Simulation summary

HISS run on NH₂-treated Si dangling bond (N3 back-bonded) near the Si₃N₄/Al₀.₂₅Ga₀.₇₅N interface on the polar faces, Al₀.₂₅Ga₀.₇₅N(0001̄)/a-Si₃N₄, N face, interface 2, distance 1.0 Å into a-Si₃N₄ (remark: one site in one model; the site was built around H, so may be tight; a lower structure may be missing; not checked against measurements) finished: dissociation energy into the defect plus a free NH₂ radical (positive if bound), charge 0 conserved = 4.42 eV, Eb (positive = bound) vs. free NH₂ radical, EF = E_VBM of Al₀.₂₅Ga₀.₇₅N = 0.84 eV, energy released on binding a free NH₂ radical, Fermi level at the middle of the Al₀.₂₅Ga₀.₇₅N band gap = 3.15 eV, E_bind (> 0 for bound) with respect to free NH₂•, EF at CBM(Al₀.₂₅Ga₀.₇₅N) = 3.84 eV
HISS run on a Ge dangling bond (backed by two O and one Ge) with added NH2 near the interface of GeO2 on Ge(001) (model 2), 1.2 Å into the amorphous GeO2 from interface 1 (remark: one site in one model; the site was built around H, so may be tight; a lower structure may be missing; its depth differs with its charge; not checked against measurements) finished: dissociation energy into the defect plus a free NH₂ radical (positive if bound), charge 0 conserved = 3.69 eV, ΔEb (positive if bound) relative to a free NH₂ radical for EF = E_VBM(Ge) = 2.94 eV, passivation energy relative to a free NH₂ radical (positive for binding), mid-gap Fermi level in Ge = 3.41 eV, Eb (>0 bound, free NH₂ radical reference) with EF at the CBM of Ge = 3.42 eV